First-principles data

the aqueous acid–base equilibrium [Ge(C₆H₆O₇)(OH)₂(H₂O)] ⇌ H⁺ + [Ge(C₆H₅O₇)(OH)₂(H₂O)]⁻ (ligand, in any protonation state: citrate) was studied in PBE0-D3(BJ)/SMD//B3LYP-D4 with no outer waters and a literature proton hydration energy (remark: the same calculation in ωB97M-V/SMD missed its lab check; the method's mean absolute error on like measurements is 4.1 log units), where its pKa (25 °C) equals -1.0.